First-principles data

When CaPdAg₄ (No. 216) (+1% biaxial strain in the (111) plane, other dimensions held) is calculated with SCAN, the density of states within about 0.2 eV of the Fermi energy is 0.267 states/eV per atom. When WIr (No. 141) is calculated with HSE06, the density of states within about 0.2 eV of the Fermi energy is 0.605 states/eV per atom and the average Fermi velocity is 5.874 10⁵ m/s. When HfTaNbC₃ (No. 44) (-1% uniaxial strain along [100]) is calculated with PBEsol, the density of states within about 0.2 eV of the Fermi energy is 0.297 states/eV per atom, the strain energy per atom is 1.812 meV atom⁻¹ and the uniaxial stress (tension positive) is -5.138 GPa. We ran r²SCAN on BaZn2SiGe (Imm2) and found that its density of states within about 0.2 eV of the Fermi energy is 0.235 states/eV per atom, its Drude ħω_p (rms average over x, y and z) is 3.749 eV and its product of resistivity and electron mean free path, averaged over directions is 26.49 10⁻¹⁶ Ω m².